Simulation summary

Q: What does r²SCAN+rVV10 give for a Pd substitutional on Ni in NiNa₂H₄ in I4/mmm, tetragonal (sublattice concentration 1/9)?
A: The substitution energy is -0.2 eV.

Task: estimate the LDA result for a B substitutional on Zn in ZnHgCd₂Te₄ in Amm2, orthorhombic (sublattice concentration 1/4) (remark: doubtful: it includes the strain energy of another functional's geometry).
Answer: substitution energy 2.8 eV